DFT results

low-cristobalite SiO₂(101) carrying 4.9 single (Q³) SiOH groups per 100 Å², reaction O-SiH(NMe2)(OH)* + H2O → O-SiH(OH)2* + HNMe2 (co-reactant's ligand exchange; following O-H* + SiH(NMe2)3 → O-SiH(NMe2)2* + HNMe2 and then O-SiH(NMe2)2* + H2O → O-SiH(NMe2)(OH)* + HNMe2; the grafted Si is bonded to one O of the surface), A_cell = 1.63 nm²
functional: transition-state theory on rev-vdW-DF2//r²SCAN+rVV10
remark: r2SCAN+rVV10 missed its lab check on barriers; a higher saddle may lie on the way; the products lie above the transition state
log10 of the reaction rate per free site (s⁻¹) from the gas phase at 1 Torr and 100 °C: 1.0
log10 of the reaction rate per free site (s⁻¹) from the gas phase at 1 Torr and 200 °C: 1.1
log10 of the reaction rate per free site (s⁻¹) from the gas phase at 1 Torr and 300 °C: 1.2
log10 of the reaction rate per free site (s⁻¹) from the gas phase at 1 Torr and 400 °C: 1.2
common logarithm of the rate coefficient in s⁻¹ for reaction from the adsorbed state at T = 100 °C: 1.5
common logarithm of the rate coefficient in s⁻¹ for reaction from the adsorbed state at T = 200 °C: 3.8

α-Al₂O₃(0001) slab with a fluorinated surface holding 10.2 F per nm², ligand transfer F* + GeCl4 → Cl* + GeFCl3, which hands Cl to a top Al atom (originally bonded to 2 O and 2 F), 1.37 nm² slab cell
functional: transition-state theory on ωB97M-V//r²SCAN+rVV10
remark: r2SCAN+rVV10 missed its lab check on barriers; the products lie above the transition state; the starting site has a lower form
log10 of the reaction rate per free site (s⁻¹) from the gas at 1 Torr and 150 °C: -0.2
log10 of the reaction rate per free site (s⁻¹) from the gas at 1 Torr and 250 °C: 0.0
log10 of the reaction rate per free site (s⁻¹) from the gas at 1 Torr and 350 °C: 0.2
log10 of the unimolecular rate constant in s⁻¹ at 150 °C, adsorbed state to transition state: 6.4
log10 of the unimolecular rate constant in s⁻¹ at 250 °C, adsorbed state to transition state: 7.5
log10 of the unimolecular rate constant in s⁻¹ at 350 °C, adsorbed state to transition state: 8.2